GaZr$_{4}$S$_{8}$ (space group F$\bar{4}$3m)
functional: r2SCAN
Ga–S nearest-neighbor distance: 2.33 Å
Zr–S nearest-neighbor distance: 2.54 Å

Y$_{3}$CoSn (space group P2$_{1}$/m)
functional: r2SCAN
NN Co–Co separation: 2.27 Å
Y–Co nearest-neighbor distance: 2.71 Å
Y–Sn nearest-neighbor distance: 3.19 Å

Sc$_{3}$Al (space group Pm$\bar{3}$m)
functional: r2SCAN
Sc–Al nearest-neighbor distance: 3.14 Å
NN Sc–Sc separation: 3.14 Å

TaNbPt14 (space group P4/mmm)
functional: r2SCAN
Ta–Pt nearest-neighbor distance: 2.75 Å
Nb–Pt nearest-neighbor distance: 2.76 Å
NN Pt–Pt separation: 2.76 Å